DFT results

orthorhombic TiLaSi2 (#31), biaxially strained by -0.5% in the (001) plane by DFT (PBEsol) → calculated energy gap 0.00 eV
monoclinic BaPO3 (#14), +1.5% [100] uniaxial strain by HSE06@PBE → calculated energy gap 6.60 eV
trigonal Hf2V2S7Se (#156) by PBE+D3(BJ) → calculated energy gap 0.00 eV
rhombohedral FeBi2ScO6 (#146), biaxially strained by +2.25% in the (0001) plane by HSE06 hybrid DFT (remark: not the ground state) → calculated energy gap 3.48 eV
tetragonal PbInRh2La (#107) by DFT (PBEsol) → calculated energy gap 0.00 eV
tetragonal Ga4PSb3 (#115), lattice parameters set to In4PSb3 values by DFT (PBE) → calculated energy gap 0.00 eV
2H-WSe2, +2% [1-100] uniaxial strain by HSE06@PBE → calculated energy gap 1.24 eV [observed: unstrained WSe2 (P63/mmc): band gap = 1.21 eV (indirect, bulk)]
HfTiS4 (I41/amd) by DFT (PBE) → calculated energy gap 1.07 eV
trigonal Be2CaAs2 (#164) by DFT (PBE) → calculated energy gap 0.60 eV
rhombohedral GaScN2 (#166) by DFT (PBEsol) → calculated energy gap 1.35 eV
HfW2TiO8 (Pmmm) by DFT (PBE) → calculated energy gap 0.00 eV
GaS (P63mc), on the lattice of GaSe by HSE06@PBE → calculated energy gap 1.61 eV [observed: unstrained GaS (P63/mmc): band gap = 2.4 eV (approximate)]
monoclinic Hf2Si2SO7 (#8), [100], [010] shear strain component = +1.8% by DFT (PBE) → calculated energy gap 3.45 eV
trigonal AlGa5PAs5 (#156), +1% [1-100] uniaxial strain by revPBE → calculated energy gap 0.49 eV
trigonal Zn2SSe (#156) by PBE+D3 → calculated energy gap 1.33 eV
rhombohedral Hg2PCl (#160) by optB88-vdW → calculated energy gap 0.00 eV
Cs2IBr (Fm-3m) by DFT (PBEsol) → calculated energy gap 4.09 eV
orthorhombic ZnMgTe2 (#31) by DFT (PBE) → calculated energy gap 1.58 eV
LaAlO3 (I4/mcm) by r2SCAN meta-GGA → calculated energy gap 3.96 eV [observed: LaAlO3 (perovskite, R-3c): band gap = 5.6 eV]
orthorhombic HfAlLuO5 (#38), at a pressure of 6 GPa by optB88-vdW → calculated energy gap 3.59 eV
monoclinic W2ZnMgO8 (#3) by HSE06 hybrid DFT → calculated energy gap 4.32 eV
orthorhombic AgAuCu2 (#25), biaxially strained by +1% in the (001) plane by DFT (PBEsol) → calculated energy gap 0.00 eV
trigonal Ga4TeSe3 (#156), biaxially strained by +0.5% in the (0001) plane by r2SCAN+rVV10 → calculated energy gap 0.72 eV
monoclinic Zn2Mg2STe3 (#6), biaxially strained by +0.8% in the (001) plane by HSE06@PBE → calculated energy gap 1.38 eV